Computed values

SevenNet-l3i5 (machine-learned potential) predicts that tetragonal LaTiPt2Zn [I-4m2] (+1.5% biaxial strain in the (100) plane) has an atomic volume of 20.1 Å3/atom.